First-principles data

r2SCAN+rVV10 predicts that an isolated W atom on suspended graphene with a 555-777 reconstructed double vacancy (where it lands) has a Bader charge of W of 1.54 e, a Hirshfeld magnetic moment of W of 0.44 Bohr magnetons, a total magnetic moment of 0 Bohr magnetons and a minimum W–C separation of 1.93 Å.
CCSD(T)//ωB97X-D3(BJ) predicts that the gas-phase dissociative ionization e⁻ + BMe(OEt) → B(OEt)⁺ + CH3 + 2 e⁻ (remark: not checked against measurements) has a thermodynamic threshold energy at 0 K of 11.11 eV.
HSE06 on r2SCAN+rVV10 geometries gives Er-doped monoclinic HfO2 (P21/c) with Er on 12.5% of cation sites and charge-compensating vacancies on 3.12% of O sites (stress-free, one quasi-random Hf28Er4O62 cell) (remark: not checked against measurements) a ΔE vs. Pca2_1 of -44.2 meV per formula unit.
transition-state theory on ωB97M-V//r2SCAN+rVV10 gives the reaction O-H* + RuCp2 → O-Ru(C5H5)* + CpH (RuCp2 = bis(cyclopentadienyl)ruthenium) at a full inhibitor layer of bis(dimethylamino)dimethylsilane (bound by SiMe2(NMe2)2 + H* → SiC4H12N* + C2H7N; 2.1 per nm²) on OH-terminated amorphous SiO2 (4.1 OH nm⁻²) (1.45 nm² cell, gas at 10 Pa) (remark: not checked against measurements; an unconfirmed saddle; one patch of a glass that a learned potential made; the separated products may be too high; the slab has a lower form; with estimated vibrations) a log10 of the net rate per site in s⁻¹ at 150 °C, ignoring competing reactions of -22.5, a log10 of the net rate per site in s⁻¹ at 250 °C, ignoring competing reactions of -18.3 and a log10 of the net rate per site in s⁻¹ at 350 °C, ignoring competing reactions of -15.5.
ωB97X-D3(BJ) predicts that the vapor-phase conversion of Pt(CH3)2(CO)2 into PtH2(CH3)2(CO)2 via H2 oxidative addition has a hydrogen–hydrogen distance for the ruptured bond in the reaction product of 2.16 Å, a product Mayer bond order (MBO) for the broken H–H bond of 0.03, a Pt-H distance (shorter new bond in the product) of 1.57 Å, a Pt-H Mayer bond order (shorter new bond in the product) of 0.82, a Pt-H distance (longer new bond in the product) of 1.63 Å and a Pt-H Mayer bond order (longer new bond in the product) of 0.76.
r2SCAN predicts that GaN (wurtzite), Zn content 16.7% and Hf content 16.7% of cation sites ((0001) film at +2% biaxial strain, one quasi-random Ga32Zn8Hf8N48 cell) (remark: not checked against measurements) has an open-circuit longitudinal sound velocity along the c axis of 6.25 km/s.
r2SCAN predicts that a Zn atom (bonded to 4 O; 3.45 Å from the defect) at an O vacancy (charge 0; the missing O was bonded to 2 In, 1 Ga and 1 Zn; nearest metals Ga at 1.4 Å, Zn at 1.6 Å, In at 2.5 Å, In at 2.9 Å and Ga at 3.1 Å) in low-density amorphous InGaZnO4 (5.53 g/cm³) (remark: not checked against measurements; a learned potential made the glass; with the core hole its sign may differ) has an initial-state Zn 1s core-level binding energy shift relative to the Zn average in the defect-free film of -0.09 eV and an initial-state chemical shift of the Zn 1s XPS binding energy from the same atom's defect-free value of -0.07 eV.
RPBE//rev-vdW-DF2 predicts that the reaction PhEt* → cyclo[C(CHCH3)CHCHCHCHCH]* + H* on Mo(321) (PhEt: ethylbenzene) has a forward activation barrier from the adsorbed reactant of 0.29 eV and an ETS relative to the gas-phase reactant of -0.55 eV.
HISS predicts that a missing Ga atom complexed with a Sc-for-Ga substitution in wurtzite GaN [P63mc, hexagonal] (net spin 3 μB at charge 0 and 2 μB at charge -1) (remark: the spin is unsure; such values missed their lab check) has a relaxation energy in charge state 0, from the equilibrium geometry of charge state -1 of 0.71 eV, a Huang–Rhys factor in charge state 0, starting from the geometry of charge state -1 of 18, an energy of the effective phonon mode at charge 0, 1D configuration coordinate for the 0/-1 transition of 35 meV, a relaxation energy in charge state -1, from the equilibrium geometry of charge state 0 of 0.75 eV, a Huang–Rhys factor in charge state -1, starting from the geometry of charge state 0 of 18 and an energy of the effective phonon mode at charge -1, 1D configuration coordinate for the 0/-1 transition of 36 meV.
PBEsol + defect scattering theory gives a substitutional Se atom in Ru [P63/mmc, hexagonal] an average residual resistivity per at.% over crystal directions, dilute limit of 9.69 μΩ cm per at.%.
LAK on r2SCAN geometries predicts that an O atom (bonded to 1 Ga and 2 Zn; 2.00 Å from the defect) at an O vacancy holding two H (charge +2; as one H on metal and a hydroxyl; the missing O was bonded to 3 In and 1 Zn; nearest metals Zn at 1.9 Å, In at 2.0 Å, In at 2.3 Å, In at 2.9 Å and Zn at 3.7 Å) in a-InGaZnO (In:Ga:Zn = 1:1:2) (remark: such values missed their lab check; a learned potential made the glass) has a ¹⁷O quadrupole coupling constant (C_Q) of -3.84 MHz.
r2SCAN-D4/SMD//B3LYP-D4 with no outer waters and a literature proton hydration energy gives the deprotonation of [TiCl(OH)(H2O)4]²⁺ in water to give [TiOCl(H2O)4]⁺ and H⁺ (remark: the same calculation in ωB97M-V/SMD missed its lab check; the method's mean absolute error on like measurements is 4.0 log units) an acid dissociation exponent at 25 °C of -9.3.
transition-state theory on HSE06-D3(BJ)//r2SCAN+rVV10 predicts that the reaction Si2H6(g) → Si2H5* + H* (dissociative adsorption) at two bonded surface atoms (bare Si and bare Si) on Si(110) surface with its remaining dangling bonds terminated by H (1.25 nm² cell) (remark: r2SCAN+rVV10 missed its lab check on barriers) has a base-10 logarithm of the rate constant (s⁻¹) at 800 °C, with the adsorbed state as the initial state of 10.9 and a base-10 logarithm of the rate constant (s⁻¹) at 1000 °C, with the adsorbed state as the initial state of 11.1.
HSE06 gives a La-for-Zr substitution in baddeleyite (O2Zr) (charge 0, spin 1/2, about C1 symmetry, nucleus: O with 1 O at 2.10 Å and 4 Zr at 2.21 to 2.47 Å, 2.1 Å from the atom with the most spin) (remark: a lower, rearranged state exists) a ¹⁷O HFC principal value Aii (lowest in magnitude) of 0.09 MHz, an oxygen-17 hyperfine interaction tensor eigenvalue with the middle absolute value of 1.05 MHz, a ¹⁷O principal hyperfine coupling constant (largest in magnitude) of -221 MHz and a core-polarisation term of the isotropic ¹⁷O HFCC of 63.6 MHz.
B3LYP-D4/C-PCM predicts that the second intermediate in the aqueous cleavage of the Ge-Ge bond of Ge(GeH3)(SiH3)(OH)-GeH3 (a cluster model of SiGe) by OH⁻ (3 further explicit waters, etchant at 1 mol/L, associative path; at this point: with the bond broken and a new group on the center) has a germanium–germanium separation along the bond to the leaving group of 4.207 Å.
r2SCAN predicts that an O vacancy occupied by two H in amorphous In-Ga-Zn oxide with In:Ga:Zn = 10:1:1 (mean over sites) (remark: a learned potential made the glass; not checked against measurements; the RPA puts such levels lower in energy) has a transition level ε(+2/0) measured down from the CBM of -1.16 eV and a position of the +2/0 charge-state transition below the conduction band bottom, once each charge state has taken any downhill hop of -1.06 eV.
RPBE on rescaled rev-vdW-DF2 geometries predicts that W_Al in Al3Ta(110) (Al-terminated, top-plane site) (remark: the same calculation in rev-vdW-DF2 missed its lab check on pure metals) has a substitution energy of W for Al relative to bulk W and bulk Al of 2.53 eV and an E_seg (vs. equivalent site 5.3 Å deep, negative when this site is preferred) of 0.78 eV.
rev-vdW-DF2//r2SCAN+rVV10 predicts that the reaction O-H* + ZrCl4 → O-ZrCl3* + HCl (first ligand exchange) on hydroxylated monoclinic HfO2(001), with 7.6 bridging OH per nm² (1.06 nm² cell) (remark: r2SCAN+rVV10 missed its lab check on barriers; a higher saddle may lie on the way; a lower path may exist) has an activation energy from the adsorbed state of 1.14 eV, a transition state energy ETS referenced to the non-interacting reactants of -1.35 eV, a backward activation energy from the adsorbed product complex of 0.50 eV and an overall Ea (max. rise from any state to a later state, incl. desorption) of 1.21 eV.
ωB97M-V//ωB97X-D3(BJ) predicts that the gas-phase dissociative electron attachment e⁻ + SeH(OMe) → SeH + OCH3⁻ (remark: not checked against measurements) has a thermodynamic threshold energy at 0 K of 0.60 eV.
r2SCAN+rVV10 predicts that the reaction Si-O + H2 → Si-H + H-O of one molecule with one Si-O bond in amorphous SiOC (9 at.% C, no H, modeled as Si42C10O64) (at one 1.61 Å bond picked as typical, with the attacked Si bonded to 4 O, and the leaving O to 2 Si at an angle of 121° to the bond, at the transition state) (remark: the glass is a bond-switching model; the attacked bond doesn't fully break) has a Bader atomic charge Q of the attacked silicon centre of 3.20 e, a partial charge (Bader) on the leaving O of -1.53 e, a Bader charge of the molecule-derived attacking H of -0.58 e and a q_Bader(transferred H) of 0.54 e.
rev-vdW-DF2 gives AlClI(ads) → AlI(ads) + Cl(ads) on Al-terminated θ-phase CuAl2(001) (remark: this method puts whole depositions too far uphill) an energy of reaction with all species adsorbed separately of 0.12 eV.
a collision-limit estimate on CCSD(T)//PBE0-D3(BJ) predicts that the gas-phase reaction Be(NEt2)2 → Be(NEt2) + NEt2 (remark: not checked against measurements) has a log10 of the upper-bound first-order rate constant (s⁻¹) in the high-pressure limit at 200 °C of -28.6, a log10 of the upper-bound first-order rate constant (s⁻¹) in the high-pressure limit at 300 °C of -20.2 and a log10 of the upper-bound first-order rate constant (s⁻¹) in the high-pressure limit at 400 °C of -14.3.
r2SCAN-D4//PBE0-D3(BJ) gives the gas-phase reaction La(NEtMe)3 + NH3 → La(NH2)(NEtMe)2 + HNEtMe (remark: not checked against measurements; the saddle lies below the separated products; the reactants first form a complex; the barrier from the reactants' complex may be much higher) a single-step enthalpy barrier at 298 K from separated reactants of -41.4 kJ/mol.
ωB97M-V//PBE0-D3(BJ) predicts that the gas-phase reaction AsCl3 + HF → AsFCl2 + HCl (remark: not checked against measurements; the barrier from the reactants' complex may be much higher) has a single-step enthalpy barrier at 298 K from separated reactants of 101.4 kJ/mol, a ΔG‡ (298 K, 1 bar), one step, relative to separated reactants of 140 kJ/mol, a ΔG‡ (500 K, 1 bar), one step, relative to separated reactants of 167 kJ/mol and a ΔG‡ (700 K, 1 bar), one step, relative to separated reactants of 194 kJ/mol.
CCSD(T)//PBE0-D3(BJ) gives the gas-phase reaction SeH(tBu) → SeH + tBu a bond dissociation enthalpy (BDE) at 298 K of 257.9 kJ/mol.
B2GP-PLYP-D3(BJ)//ωB97X-D3(BJ) predicts that gaseous ZnCl2(C2H4) (name: dichloro(ethylene)zinc) (remark: not checked against measurements; DFT may falsely share the charge between the ion's pieces) has an adiabatic ionisation energy (cation relaxes to weakly associated fragments) of 9.87 eV.
rev-vdW-DF2 gives adsorbed BF2 on Ir(211) a nearest surface Ir distance from adsorbate B of 2.10 Å and an internal F-B bond length of the adsorbate of 1.34 Å.
ωB97M-V/SMD//B3LYP-D4 predicts that the first intermediate species in the mechanism by which HF2⁻ splits the Si–O linkage of Si(OSiH3)3–OSiH3 (a molecular cluster model of SiO2) in water (3 further explicit waters, etchant at 1 mol/L, associative path; at this point: adduct) has a Wiberg bond index of the Si–O bond to the leaving group of 0.52, an IAO atomic charge at the Si centre of 1.88 e, an IAO partial charge of the leaving oxygen atom of -1.00 e and a bond order (Wiberg) of the new Si–F linkage of 0.46.
r2SCAN+rVV10 predicts that tetragonal P42/nmc Hf0.5Zr0.5O2 with Dy substituting 12.5% of the cation sites and charge-compensating vacancies on 3.12% of the O sites (stress-free, one quasi-random Hf14Zr14Dy4O62 cell) (remark: the tetragonal cell is distorted, and is tetragonal only on average; nearer to cubic than to tetragonal) has an ECN(O) of 3.5 and a d_mean(O), bond length of 2.167 Å.
LAK with a full core hole on r2SCAN geometries gives an O atom (neighbours Zn at 2.00 Å (which has 5 O), Ga at 2.00 Å (5 O), Zn at 2.01 Å (4 O), Zn at 2.04 Å (5 O)) in a-InGaZnO (In:Ga:Zn = 1:3:2) (defect-free, quenched sample 4, rearranged to a lower form, 1 eV broadening, energy scale calibrated to ZnO's measured peak) (remark: not checked against measurements; a learned potential made the glass) an O K-edge absorption cross section at the 1st of 3 peaks of 0.98 Mb, an oxygen K-edge photoabsorption cross section at peak 2 of 3 of 0.75 Mb and an absolute height of the 3rd of 3 oxygen K-edge absorption peaks of 0.93 Mb.
HSE06 gives an O vacancy holding two H in amorphous In-Ga-Zn oxide (In:Ga:Zn = 3:1:1) (remark: a learned potential made the glass; not checked against measurements) a site-to-site variation (standard deviation) of the reaction energy per H, vacancy (q = 0) filled from H2 gas to give the filled vacancy (q = 0), Fermi level at CBM of 0.19 eV and a site-to-site variation (standard deviation) of the reaction energy per H, vacancy (q = +2) filled from H2 gas to give the filled vacancy (q = 0), Fermi level at CBM of 0.38 eV.
LAK on r2SCAN geometries predicts that an O atom (bonded to 3 Ga; 2.31 Å from the defect) at an O vacancy holding one H (charge -1; as H on metal; the missing O was bonded to 4 Ga; nearest metals Ga at 1.9 Å, Ga at 2.1 Å, Ga at 2.2 Å, Ga at 2.3 Å and Ga at 3.2 Å) in amorphous form of Ga2O3 (remark: such values missed their lab check; a learned potential made the glass; metals trap two of the electrons, and in HSE06 such forms are almost never as stable as charge +1) has a ¹⁷O quadrupole coupling constant (C_Q) of 4.78 MHz.